Calculated properties

According to r2SCAN, WTcIr₂ (Cmcm) has an E_f of -0.38 eV per atom. According to r2SCAN, Sc4SiN3 (P63/mmc) has an E_f of -1.78 eV per atom. At the r2SCAN level, CaFeO4 (I41/amd) shows an E_f of -1.82 eV per atom. According to r2SCAN+rVV10, NaAlGeSe₄ (I222) has an E_f of -0.83 eV per atom. At the r2SCAN level, BaReAsO₇ (P2₁) shows an E_f of -2.06 eV per atom. At the r2SCAN+rVV10 level, Pd6Ge2Bi (P-62c) shows an E_f of -0.41 eV per atom. According to r2SCAN, Nb6Si5 (Ibam) has an E_f of -0.63 eV per atom. At the r2SCAN level, Zr₃Os₂Hg₂ (I4/mmm) shows an E_f of -0.40 eV per atom. At the OFR2 level, CrCo₃ (P6₃/mmc) shows an E_f of 0.02 eV per atom. According to HSE06, PbMg₄Zn₁₄Sn₃Te₂O₃₂ (C2) has an E_f of -1.64 eV per atom. According to r2SCAN+rVV10, LiNiIn₂ (Fm3̄m) has an E_f of -0.27 eV per atom. According to r2SCAN, ZnSc4Hf(AsO4)6 (Imm2) has an E_f of -2.31 eV per atom. According to r2SCAN+rVV10, SrAg₂GeSe₄ (I222) has an E_f of -0.79 eV per atom. At the r2SCAN+rVV10 level, AgAl₂Br₈ (C2/m) shows an E_f of -0.98 eV per atom. At the r2SCAN level, Mg2Pd6B (Fm-3m) shows an E_f of -0.60 eV per atom. According to r2SCANh, Cu16Si7As2Se23 (P1) has an E_f of -0.36 eV per atom. At the r2SCAN level, Sc₃Al₂N₂ (R3̄m) shows an E_f of -1.30 eV per atom. At the r2SCAN level, Hf2Ti6N8Te (P-4m2) shows an E_f of -1.79 eV per atom. At the r2SCAN+rVV10 level, Li₂GeSe₃ (Cc) shows an E_f of -0.89 eV per atom. At the r2SCAN level, SnAs₂O₇ (P2₁/c) shows an E_f of -1.46 eV per atom. At the r2SCAN+rVV10 level, K₂Au (P6₃/mmc) shows an E_f of -0.08 eV per atom. According to r2SCAN+rVV10, Na₆Bi₂O (R3̄) has an E_f of -0.67 eV per atom. According to PBEsol, scheelite-type LuVO₄ (I4₁/a) has an E_f of -3.02 eV per atom. At the HSE06 level, NaAg₂Mg₂Ga₃S₈ (P4̄) shows an E_f of -0.97 eV per atom. At the r2SCAN level, AlTi₂VO₆ (R3) shows an E_f of -3.07 eV per atom. At the PBE0 level, CaLuHfO₃N (Pnma) shows an E_f of -3.02 eV per atom. At the r2SCAN level, Ni7Pt4Te (I4/mmm) shows an E_f of -0.10 eV per atom. At the r2SCAN level, KNb₅O₈ (P4/m) shows an E_f of -2.56 eV per atom. According to r2SCAN+rVV10, LaAcO₃ (P3m1) has an E_f of -3.69 eV per atom. At the r2SCAN level, RbNi₁₄Cu₇Zn₅Te₂ (P4mm) shows an E_f of -0.12 eV per atom. According to HSE06, LiCr₂Mo₃O₁₂ (P1̄) has an E_f of -2.07 eV per atom. At the HSE06 level, ordered Sn₀.₁Ge₀.₉ (I4̄) shows an E_f of 0.02 eV per atom.